Task: estimate the r²SCAN-D4/SMD//B3LYP-D4 result for the aqueous cleavage of the B-N bond of B(OH)2-NHBH2 (a cluster model of boron nitride) by OH⁻ (3 additional explicit water molecules, 1 M etchant, associative mechanism) (remark: this method missed its lab check; the change with temperature is unreliable).
Answer: log10 of the Eyring rate per bond in s⁻¹ (80 °C, 1 mol/L of etchant) 1.6

Q: What does r²SCAN-D4/SMD//B3LYP-D4 give for HO2⁻-mediated Ge–Ge bond oxidation of the Ge model cluster Ge(GeH3)3–GeH3 in water (microsolvated by 3 additional H2O, c(etchant) = 1 mol/L, oxidation in multiple steps) (remark: this method missed its lab check; the change with temperature is unreliable; ωB97M-V's barriers for Ge and SiGe are far above those from measured etch rates)?
A: The log10 of the Eyring rate per bond in s⁻¹ (80 °C, 1 mol/L of etchant) is -0.2.

Q: What does r²SCAN-D4/SMD//B3LYP-D4 give for the aqueous cleavage of the Si-O bond of Si(C2H5)(OH)2-OSiH3 (a cluster model of a low-k film or a silane's monolayer) by water (3 further explicit waters, in pure water, associative path) (remark: this method missed its lab check; the change with temperature is unreliable)?
A: The log10 of the Eyring rate per bond in s⁻¹ (80 °C, in pure water) is -3.1 and the log10 of the Eyring rate per bond in s⁻¹ (160 °C, in pure water) is -2.0.

Q: What does ωB97M-V/C-PCM//B3LYP-D4 give for the oxidation of the Ge–Ge bond in the Ge model cluster GeH(GeH3)(OH)-GeH3 by aqueous H2O2 (microsolvated by 3 additional H2O, c(etchant) = 1 mol/L, oxidation in multiple steps) (remark: this method missed its lab check; the change with temperature is unreliable; ωB97M-V's barriers for Ge and SiGe are far above those from measured etch rates)?
A: The log10 of the Eyring rate per bond in s⁻¹ (80 °C, 1 mol/L of etchant) is -11.3.

Task: estimate the LC-ωPBE-D3(BJ)/SMD//B3LYP-D4 result for Si–O bond cleavage in Si(OSiH3)3-OH (a cluster model of SiO2) by aqueous NH2OH attacking through its O atom (3 additional explicit water molecules, 1 M etchant, associative mechanism) (remark: this method missed its lab check; the change with temperature is unreliable).
Answer: log10 of the Eyring rate per bond in s⁻¹ (80 °C, 1 mol/L of etchant) -1.1

Q: What does ωB97M-V/C-PCM//B3LYP-D4 give for the aqueous cleavage of the Ge-S bond of Ge(OH)3-SGeH3 (a cluster model of sulfur-passivated germanium) by H3PO4 (3 additional explicit water molecules, 1 M etchant, associative mechanism) (remark: this method missed its lab check; the change with temperature is unreliable)?
A: The log10 of the Eyring rate per bond in s⁻¹ (80 °C, 1 mol/L of etchant) is -1.5 and the log10 of the Eyring rate per bond in s⁻¹ (160 °C, 1 mol/L of etchant) is -1.0.

Task: estimate the r²SCAN-D4/SMD//B3LYP-D4 result for the oxidation of the Si-Ge bond in the SiGe cluster model SiH3-GeH3 by aqueous peracetic acid (extra explicit H2O: 3, etchant: 1 mol/L, mechanism: one-step oxidation) (remark: this method missed its lab check; the change with temperature is unreliable; ωB97M-V's barriers for Ge and SiGe are far above those from measured etch rates).
Answer: log10 of the Eyring rate per bond in s⁻¹ (80 °C, 1 mol/L of etchant) 0.6

Q: What does r²SCAN-D4/SMD//B3LYP-D4 give for the reaction in water of the OH⁻ anion with the silicon nitride model compound Si(NH2)2F-NHSiH3 to break the Si–N bond (no further explicit waters, etchant at 1 mol/L, associative path) (remark: this method missed its lab check; the change with temperature is unreliable; with so few waters the separated reactants lie too high, so the etchant seems too reactive; ωB97M-V's Si-N barriers are far below those from measured etch rates)?
A: The log10 of the Eyring rate per bond in s⁻¹ (80 °C, 1 mol/L of etchant) is 3.3.

Q: What does ωB97M-V/C-PCM//B3LYP-D4 give for aqueous Ga-O scission with HCl as the etching species (GaF2(H2O)-OGa(OH)2(H2O) cluster for Ga2O3) (microsolvated by 3 additional H2O, c(preassociated etchant) = 1 mol/L, entering ligand first adds to the metal center) (remark: this method missed its lab check; the change with temperature is unreliable; the metal has fewer neighbors than in many solids, so may react far more easily than its film; the metal may hold too few waters; ωB97M-V's barriers on metals are below measured ones; forms with a further bridge, which can be much lower, were left out)?
A: The log10 of the Eyring rate per bond in s⁻¹ (80 °C, 1 mol/L of preassociated etchant) is 5.1.

Task: estimate the DLPNO-CCSD(T)/CBS//B3LYP-D4 plus ωB97M-V/SMD solvation result for the reaction of F⁻ with the Si(SiH3)3–Br cluster model of halogen-etched Si that breaks the Si–Br bond in water (3 additional explicit water molecules, 1 M etchant, associative mechanism) (remark: this method missed its lab check; the change with temperature is unreliable; rough, as its top isn't a saddle).
Answer: log10 of the Eyring rate per bond in s⁻¹ (80 °C, 1 mol/L of etchant) 2.3

Task: estimate the LC-ωPBE-D3(BJ)/SMD//B3LYP-D4 result for cleavage of the Si–O bond in Si(CH3)(OH)2-OSiH3, a molecular model of low-k organosilicate glass, by aqueous HF + H3O⁺ (associative mechanism, 3 additional explicit waters, preformed etchant complex at 1 mol/L) (remark: this method missed its lab check; the change with temperature is unreliable).
Answer: log10 of the Eyring rate per bond in s⁻¹ (80 °C, 1 mol/L of preassociated etchant) 1.5

Task: estimate the ωB97M-V/C-PCM//B3LYP-D4 result for the oxidation of the Si-Si linkage in SiH2(SiH3)-SiH3 (a molecular model of silicon) in aqueous media with Cl2 as the oxidant (extra explicit H2O: 3, etchant: 1 mol/L, mechanism: one-step oxidation) (remark: this method missed its lab check; the change with temperature is unreliable).
Answer: log10 of the Eyring rate per bond in s⁻¹ (80 °C, 1 mol/L of etchant) -4.2

Task: estimate the PBE0-D3(BJ)/SMD//B3LYP-D4 result for the Si-Si cleavage step of a-Si etching by aqueous OH⁻ (modeled at SiH2-SiH2 in the ring cluster SiH2(SiH2)5) (3 additional explicit water molecules, 1 M etchant, associative mechanism) (remark: this method missed its lab check; the change with temperature is unreliable).
Answer: log10 of the Eyring rate per bond in s⁻¹ (80 °C, 1 mol/L of etchant) 3.0

Q: What does PBE0-D3(BJ)/SMD//B3LYP-D4 give for Ti-O bond breaking by F⁻(aq) in TiO2 modeled as a Ti(OH)3-OTi(OH)3 cluster (3 extra explicit H2O, [etchant] = 1 M, incoming ligand coordinates to the metal first) (remark: this method missed its lab check; the change with temperature is unreliable; the metal has fewer neighbors than in many solids, so may react far more easily than its film; the metal may hold too few waters; ωB97M-V's barriers on metals are below measured ones; forms with a further bridge, which can be much lower, were left out)?
A: The log10 of the Eyring rate per bond in s⁻¹ (80 °C, 1 mol/L of etchant) is 6.4.

Q: What does ωB97M-V/C-PCM//B3LYP-D4 give for hydrolysis of the Si–N bond in the silicon nitride cluster model Si(NHSiH3)F2-NHSiH3 by water in aqueous solution (microsolvated by 3 additional waters, in pure water, associative channel) (remark: this method missed its lab check; the change with temperature is unreliable; ωB97M-V's Si-N barriers are far below those from measured etch rates)?
A: The log10 of the Eyring rate per bond in s⁻¹ (80 °C, in pure water) is 4.8 and the log10 of the Eyring rate per bond in s⁻¹ (160 °C, in pure water) is 4.5.

Q: What does ωB97M-V/C-PCM//B3LYP-D4 give for the aqueous cleavage of the Al-N bond of Al(OH)2(H2O)-NHAl(OH)2(H2O) (a cluster model of AlN) by NH2OH (by its O) (3 extra explicit H2O, [etchant] = 1 M, incoming ligand coordinates to the metal first) (remark: this method missed its lab check; the change with temperature is unreliable; the metal has fewer neighbors than in many solids, so may react far more easily than its film; the metal may hold too few waters; ωB97M-V's barriers on metals are below measured ones; forms with a further bridge, which can be much lower, were left out)?
A: The log10 of the Eyring rate per bond in s⁻¹ (80 °C, 1 mol/L of etchant) is 4.8.